the aqueous equilibrium [Ge(HPO4)(OH)4]²⁻ + H3PO4 ⇌ [Ge(HPO4)(H2PO4)(OH)3(H2O)]²⁻, ligand, in any protonation state: phosphate by PBE0-D3(BJ)/SMD//B3LYP-D4 with no outer waters (remark: not checked against measurements, and ωB97M-V/SMD's mean absolute error on binding constants is 9.3 log units) => log_10 K (25 °C) 7.6